Calculated properties

HSE06 hybrid DFT gives ErKCl<sub>4</sub> (C2/c) (remark: 4f levels left out) a calculated smallest valence-to-conduction band separation at the same k-point of 6.48 eV.
HSE06 hybrid DFT predicts that Sn2SeS3 (P-1) has a calculated smallest valence-to-conduction band separation at the same k-point of 1.70 eV, a calculated band gap in the presence of spin-orbit coupling of 1.57 eV and a calculated SOC-corrected minimum direct gap of 1.66 eV.
HSE06 hybrid DFT predicts that CmOCl (P4/nmm) has a calculated smallest valence-to-conduction band separation at the same k-point of 5.64 eV and a calculated band gap in the presence of spin-orbit coupling of 5.04 eV.
HSE06 hybrid DFT predicts that PdSr<sub>2</sub>K<sub>3</sub>O<sub>6</sub> (C2/m) has a calculated smallest valence-to-conduction band separation at the same k-point of 0.64 eV.
HSE06 hybrid DFT gives HgBeTe2 (Pna21) a calculated smallest valence-to-conduction band separation at the same k-point of 1.89 eV, a calculated band gap in the presence of spin-orbit coupling of 1.56 eV and a calculated SOC-corrected minimum direct gap of 1.56 eV.
HSE06 hybrid DFT gives Ba2LaMoO6 (C2/m) a calculated smallest valence-to-conduction band separation at the same k-point of 1.43 eV.
HSE06 hybrid DFT gives Bi<sub>2</sub>GeO<sub>5</sub> (Pnma) a calculated smallest valence-to-conduction band separation at the same k-point of 4.17 eV, a calculated band gap in the presence of spin-orbit coupling of 3.24 eV and a calculated SOC-corrected minimum direct gap of 3.82 eV. Measurements on Bi2GeO5 (orthorhombic, Cmc21) find an optical gap of 3.35 eV (powder, nanostructure, from absorption edge near 370 nm, nanosheet microflowers, UV-vis diffuse reflectance).
r²SCAN+U predicts that ZnNi<sub>3</sub>P<sub>4</sub>O<sub>14</sub> (P2<sub>1</sub>/c) has a calculated smallest valence-to-conduction band separation at the same k-point of 4.05 eV.
r²SCAN+U gives V<sub>2</sub>O<sub>3</sub>F (C2) a calculated smallest valence-to-conduction band separation at the same k-point of 0.73 eV.
HSE06 hybrid DFT gives Li<sub>2</sub>NaCs<sub>2</sub>I<sub>5</sub> (C2/m) a calculated smallest valence-to-conduction band separation at the same k-point of 4.99 eV, a calculated band gap in the presence of spin-orbit coupling of 4.68 eV and a calculated SOC-corrected minimum direct gap of 4.68 eV.
HSE06 hybrid DFT predicts that TiCaRbF<sub>6</sub> (Imma) has a calculated smallest valence-to-conduction band separation at the same k-point of 3.29 eV.
HSE06 hybrid DFT gives RbK5Br6 (C2/m) a calculated smallest valence-to-conduction band separation at the same k-point of 5.64 eV, a calculated band gap in the presence of spin-orbit coupling of 5.47 eV and a calculated SOC-corrected minimum direct gap of 5.47 eV.